DFT results

bare Ir(111), surface Ir atom (bonded to 9 Ir, and to S of the adsorbate; 0.1 Å above the adsorbate-free surface's top heavy atom) beside intact adsorbed BuSH, coverage 0.98 per nm²; r2SCAN ΔSCF on r2SCAN+rVV10 geometries (remark: its lab check passed, but had no case like this); Ir 4f7/2 core-electron binding energy (CEBE) from EF on a scale anchored to one measured line: 60.69 eV; Ir 4f7/2 BE shift from the substrate signal: -0.12 eV; initial-state contribution to the Ir 4f7/2 core-level shift relative to the substrate peak: -0.29 eV; final-state term of ΔEB(Ir 4f7/2) relative to the substrate peak: 0.17 eV